{"formula": "PbI2", "sg": "P-3m1", "xc": "Pollmann-Büttner model on r2SCAN+rVV10, with the ions' screening", "phonon-screened direct-exciton binding energy E_b [eV]": 0.0601, "direct-exciton radius r_exc including lattice polarization [Å]": 11.9}
{"formula": "Ba2CdSe3", "sg": "Pnma", "xc": "Pollmann-Büttner model on r2SCAN+rVV10, with the ions' screening", "phonon-screened direct-exciton binding energy E_b [eV]": 0.0316, "direct-exciton radius r_exc including lattice polarization [Å]": 19.4}